Calculated properties

[r²SCAN+rVV10] YSe(100) deposited on NdSF(001) (remark: this method failed a lab check: work of separation): work of separation per unit area = 1.33 J/m²
[r²SCAN+rVV10] LaPt2(110) deposited on CaZrO3(100) (remark: this method failed a lab check: work of separation): work of separation per unit area = 1.68 J/m²
[DFT (r2SCAN)] Er3Si5/ZnS(110) interface: interface energy per unit area = 0.0826 J/m²
[r²SCAN+rVV10] LaSn3(100) deposited on SrO(100): shortest interfacial contact distance = 2.39 angstrom, dipole potential step across the interface = 2.29 eV
[r²SCAN+rVV10] TiN(100) deposited on RuAl(110), lattice match 3: work of separation per unit area = 2.71 J/m², shortest interfacial contact distance = 2.06 angstrom, work function of TiN minus that of RuAl = -1.98 eV
[r²SCAN+rVV10] Ag(111) deposited on Mg4Ta2O9(0001) (remark: this method failed a lab check: work of separation): work of separation per unit area = 0.809 J/m²
[r²SCAN+rVV10] Pt(100) deposited on Ba3P4(010): shortest interfacial contact distance = 2.29 angstrom, dipole potential step across the interface = 2.89 eV
[r²SCAN+rVV10] Mo(110)–LaAlO3(10−10) (rhombohedral perovskite structure) interface: interlayer distance at the interface = 1.51 angstrom
[r²SCAN+rVV10 with HSE06 band edges] SrF2(110)/PbZrO3(001) interface: valence band offset ΔE_v (positive if lower in PbZrO3) = -4.18 eV, conduction band offset ΔE_c (positive if lower in PbZrO3) = 1.36 eV
[r²SCAN+rVV10] PdAs2(100) deposited on AlO2H(100) (remark: this method failed a lab check: work of separation): work of separation per unit area = 0.366 J/m²
[r²SCAN+rVV10 with HSE06 band edges] NbRu(101) contact to ErAuSn(100) (remark: this method failed a lab check: a barrier's change between two metals on one substrate; 4f levels left out): electron injection barrier = 0.181 eV, hole injection barrier = -0.155 eV
[r²SCAN+rVV10] Tb(0001) deposited on TaMoN(001): work of separation per unit area = 2.79 J/m², shortest interfacial contact distance = 2.35 angstrom, work function of Tb minus that of TaMoN = 0.613 eV